| formula | symmetry | case | functional | remark | result |
|---|---|---|---|---|---|
| tetragonal CoCu5 | P4/mmm, no. 123 | - | MACE-MPA-0 (machine-learned potential) | - | polycrystalline shear modulus in the Voigt-Reuss-Hill approximation 52.09 GPa; Hill-averaged Young's modulus 138.8 GPa; elastic stiffness constant C11 238.5 GPa; elastic stiffness constant C12 60.83 GPa; elastic stiffness constant C13 115.6 GPa; elastic stiffness constant C33 180.6 GPa |
| monoclinic Mg2Ge2PSb3 | C2, no. 5 | - | HLE16 | - | average electron effective mass 0.09 m_0 |
| orthorhombic Ti3W3Si4 | Amm2, no. 38 | - | HSE | doubtful: it includes the strain energy of another functional's geometry | ΔEf -0.56 eV per atom |
| monoclinic Ag2HgSiSe3Te | Cm, no. 8 | +1.5% biaxial strain in the (001) plane | r²SCAN | - | lattice parameter along the a axis 8.661 Å; b-axis length 8.500 Å; unit-cell edge length c 7.294 Å; density 6.133 g/cm³; mean distance to the closest neighbouring atom 2.468 Å; smallest first-neighbour distance of selenium 2.291 Å |